With PBEsol on HSE06 geometries, we obtain for the scandium–silicon complex (Sc_Al–Si_Al) in wurtzite aluminium nitride (charge 0, spin 1/2, about C1 symmetry, nucleus: Al with 4 N at 1.86 to 1.91 Å, 5.29 Å from the atom with the most spin) a quadrupole coupling constant CQ(²⁷Al) of 2.12 MHz and an atomic spin population (Voronoi partitioning) of 0.013 electrons. Calculations on a magnesium-on-aluminum substitution (Mg_Al) in theta-aluminum(III) oxide (charge +1, spin 1, on the Al site with 6 O at a mean 1.93 Å, about Cs symmetry, nucleus: Al with 4 O at 1.73 to 1.83 Å, 1.83 Å from the atom with the most spin, mean of 2 alike) with PBEsol on HSE06 geometries yield a quadrupole coupling constant CQ(²⁷Al) of 8.14 MHz and an atomic spin population (Voronoi partitioning) of -0.002 electrons.